## orthorhombic Y₅Al₂ intermetallic (Ibam)
DFT-r2SCAN results
EFG Vzz (Al): 0.67 ×10²¹ V/m²
asymmetry parameter of the electric field gradient at Al: 0.48
absolute value of the nuclear quadrupole coupling constant of aluminum: 2.39 MHz
max. NQR freq. (Al): 0.689 MHz